crystal; space group; functional; result
Y3Ag4Sn2Si2; Immm; r²SCAN; "mean Bader charge (Y) 1.69 e; mean Bader charge (Ag) -0.61 e; mean Bader charge (Sn) -0.39 e; mean Bader charge (Si) -0.93 e"
rhombohedral SnZn₃Y₄; R3̄m, rhombohedral; r²SCAN; formation energy -0.49 eV per atom
Y3ScPd12; P4/mmm; r²SCAN; "field gradient Vzz (Sc) -0.13 ×10²¹ V/m²; field gradient's asymmetry (Sc) 0.00; quadrupole coupling size (Sc) 0.703 MHz; highest NQR line (Sc) 0.151 MHz"
rhombohedral Sn₂Na₄Si₃O₁₂; R3̄c, rhombohedral; r²SCAN; "field gradient Vzz (Sn) 3.18 ×10²¹ V/m²; field gradient's asymmetry (Sn) 0.00; field gradient Vzz (Si) 0.76 ×10²¹ V/m²; field gradient's asymmetry (Si) 0.50"